{"formula": "Y2NiAs2", "sg": "P63/mmc", "xc": "r2SCAN+rVV10", "formation energy per atom [eV atom⁻¹]": -1.4}
{"formula": "HfTl2F6", "sg": "F-43m", "xc": "DFT (r2SCAN)", "formation energy per atom [eV atom⁻¹]": -3.1}
{"formula": "Zn(IO3)(OH)", "sg": "Cc", "xc": "r2SCAN+rVV10", "formation energy per atom [eV atom⁻¹]": -0.9}
{"formula": "potassium orthomolybdate", "sg": "Pnma", "xc": "DFT (r2SCAN)", "formation energy per atom [eV atom⁻¹]": -2.3, "experiment": "K2MoO4 (monoclinic, C2/m): formation enthalpy -1499 kJ/mol"}
{"formula": "Zn2HgF6", "sg": "P-31m", "xc": "DFT (r2SCAN)", "formation energy per atom [eV atom⁻¹]": -2.2}
{"formula": "alpha-BaSnP2O8", "xc": "r2SCAN+rVV10", "formation energy per atom [eV atom⁻¹]": -2.6}
{"formula": "thallium antimony disulfide", "sg": "C2/c", "xc": "r2SCAN+rVV10", "formation energy per atom [eV atom⁻¹]": -0.4}
{"formula": "Pb2BaP2", "sg": "P63/mmc", "xc": "r2SCAN+rVV10", "formation energy per atom [eV atom⁻¹]": -0.6}
{"formula": "VO2F", "sg": "Ima2", "xc": "r2SCAN+rVV10", "formation energy per atom [eV atom⁻¹]": -2.7}
{"formula": "wurtzite boron monoarsenide", "sg": "P63mc", "xc": "DFT (r2SCAN)", "formation energy per atom [eV atom⁻¹]": -0.1}
{"formula": "CrInGeS4", "sg": "P2/m", "xc": "DFT (r2SCAN)", "formation energy per atom [eV atom⁻¹]": -0.6}
{"formula": "SnAsPS", "sg": "Pmn21", "xc": "r2SCAN+rVV10", "formation energy per atom [eV atom⁻¹]": -0.2}
{"formula": "BeMgK2F6", "sg": "Fm-3m", "xc": "DFT (r2SCAN)", "formation energy per atom [eV atom⁻¹]": -3.4}
{"formula": "lead uranate", "sg": "R-3m", "xc": "DFT (r2SCAN)", "formation energy per atom [eV atom⁻¹]": -2.7}
{"formula": "CeLi2Br2Cl4", "sg": "C2/m", "case": "no spin", "xc": "r2SCAN+rVV10", "formation energy per atom [eV atom⁻¹]": -2.0}
{"formula": "Zn2CuPd", "sg": "Fm-3m", "xc": "DFT (r2SCAN)", "formation energy per atom [eV atom⁻¹]": -0.3}
{"formula": "magnesium wolframate", "sg": "C2/m", "xc": "r2SCAN+rVV10", "formation energy per atom [eV atom⁻¹]": -2.6, "experiment": "MgWO4 (P2/c): formation enthalpy -1516 kJ/mol (298 K)"}
{"formula": "InIrLi2", "sg": "F-43m", "xc": "DFT (r2SCAN)", "formation energy per atom [eV atom⁻¹]": -0.3}
{"formula": "In2Sr", "sg": "Imma", "xc": "DFT (r2SCAN)", "formation energy per atom [eV atom⁻¹]": -0.6}
{"formula": "MoRbO2N", "sg": "Cm", "xc": "DFT (r2SCAN)", "formation energy per atom [eV atom⁻¹]": -1.6}
{"formula": "ScAl2Si", "sg": "I4/mmm", "xc": "DFT (r2SCAN)", "formation energy per atom [eV atom⁻¹]": -0.4}
{"formula": "Bi2Pd3Lu3As", "sg": "P-62m", "xc": "DFT (r2SCAN)", "formation energy per atom [eV atom⁻¹]": -0.8}
{"formula": "MoTiP4", "sg": "Cm", "xc": "DFT (r2SCAN)", "formation energy per atom [eV atom⁻¹]": -0.7}
{"formula": "RbNaNb2O6", "sg": "R3", "xc": "r2SCAN+rVV10", "formation energy per atom [eV atom⁻¹]": -2.8}
{"formula": "Rb2GeS3", "sg": "C2/m", "xc": "rev-vdW-DF2", "formation energy per atom [eV atom⁻¹]": -1.0}
{"formula": "Cd2LaSbO6", "sg": "R3", "xc": "hybrid DFT (HSE06)", "formation energy per atom [eV atom⁻¹]": -1.9}
{"formula": "Th5SiSb3", "sg": "Cm", "xc": "r2SCAN+rVV10", "formation energy per atom [eV atom⁻¹]": -0.7}
{"formula": "AlFe16Ti7Si8", "sg": "Fm-3m", "xc": "DFT (r2SCAN)", "formation energy per atom [eV atom⁻¹]": -0.5}
{"formula": "BTON", "sg": "Ima2", "xc": "DFT (r2SCAN)", "formation energy per atom [eV atom⁻¹]": -2.6}
{"formula": "B2O3", "sg": "Fdd2", "xc": "DFT (r2SCAN)", "formation energy per atom [eV atom⁻¹]": -2.5, "experiment": "B2O3 (phase not stated): formation enthalpy -1272.8 kJ/mol (298 K)"}
{"formula": "SrLiN", "sg": "Pnma", "xc": "optB86b-vdW", "formation energy per atom [eV atom⁻¹]": -0.6}
{"formula": "Tl4SnS3", "sg": "I4cm", "xc": "r2SCAN+rVV10", "formation energy per atom [eV atom⁻¹]": -0.4}